Computed values

trigonal KSr₂Ca₂Pt₄Zn₂P₆ [No. 164] / r2SCAN meta-GGA / modulus of elasticity in shear: 37 GPa / tensile modulus: 96 GPa
tetragonal Cr₂Nb₈Mo₄O₇ [No. 123] / r2SCAN meta-GGA / modulus of elasticity in shear: 113 GPa / tensile modulus: 295 GPa
hexagonal FeGaBP₃O₁₂ [No. 173] / r2SCAN+U / modulus of elasticity in shear: 49 GPa / tensile modulus: 121 GPa
tetragonal BiAl₂Se₄ [No. 126] / r2SCAN+rVV10 / modulus of elasticity in shear: 21 GPa / tensile modulus: 50 GPa
hexagonal AgZn₃ [No. 187] / r2SCAN meta-GGA / modulus of elasticity in shear: 38 GPa / tensile modulus: 100 GPa
L12 Pd3Sn [Pm-3m] / r2SCAN meta-GGA / modulus of elasticity in shear: 62 GPa / tensile modulus: 165 GPa
tetragonal ordered Mg₀.₇₅Hg₀.₂₅Te [No. 121] / r2SCAN+rVV10 / modulus of elasticity in shear: 13 GPa / tensile modulus: 35 GPa
cubic ordered Mg₀.₇₅Hg₀.₂₅Po [No. 215] / r2SCAN+rVV10 / modulus of elasticity in shear: 11 GPa / tensile modulus: 29 GPa
orthorhombic CuHg₂GaTe₄ [No. 31] / r2SCAN+rVV10 / modulus of elasticity in shear: 19 GPa / tensile modulus: 49 GPa
monoclinic CaLaO(O₂)F [No. 8] / r2SCAN meta-GGA / modulus of elasticity in shear: 49 GPa / tensile modulus: 128 GPa
triclinic BaCuO₂(O₂) [No. 2] / r2SCAN+U / modulus of elasticity in shear: 17 GPa / tensile modulus: 46 GPa
hexagonal Nb₄CP₃ [No. 194] / GGA-PBEsol / modulus of elasticity in shear: 144 GPa / tensile modulus: 355 GPa
MnZr2Cl6 [P-3m1] / r2SCAN+U+rVV10 / modulus of elasticity in shear: 20 GPa / tensile modulus: 50 GPa
rhombohedral CdI [No. 160] / r2SCAN+rVV10 / modulus of elasticity in shear: 8 GPa / tensile modulus: 20 GPa
MgPt [P4/mmm] / GGA-PBEsol / modulus of elasticity in shear: 66 GPa / tensile modulus: 171 GPa
monoclinic Ag₄Ni₃O₈ [No. 12] / r2SCAN+U+rVV10 / modulus of elasticity in shear: 42 GPa / tensile modulus: 113 GPa